MS-B86bl run on ordered In0.5Ga0.5As0.25Sb0.75 in P3m1 (remark: doubtful: it includes the strain energy of another functional's geometry) finished: formation enthalpy = -0.10 eV/atom
PET-OMat-S (machine-learned potential) run on AgHg2InSe4 in Cm finished: formation enthalpy = -0.30 eV/atom
LDA run on Y2VPO8 in I-4m2 (remark: doubtful: it includes the strain energy of another functional's geometry) finished: formation enthalpy = -3.33 eV/atom
r²SCAN+rVV10 run on Zr8Ni3Ge in P422 finished: formation enthalpy = -0.40 eV/atom
r2SCAN run on Hg2Zn4SeTe5 in P3m1 finished: formation enthalpy = -0.44 eV/atom
PBEsol run on SrCaAsI in R3m finished: formation enthalpy = -1.51 eV/atom
MACE-MPA-0 (machine-learned potential) run on ordered ZnAl0.75Ga0.25AsO in P1 finished: formation enthalpy = -0.99 eV/atom
PET-MAD-S 1.6 (machine-learned potential) run on ordered In0.2Sc0.2Al0.6N in R3m finished: formation enthalpy = -1.27 eV/atom